HSE06 gives Mg5ZnO6 in Amm2 a calculated band gap of 3.88 eV. evGW@r2SCAN gives Ga2AlP2Sb in Cm (at the lattice parameters of Ga2AlP2As) a calculated band gap of 1.54 eV.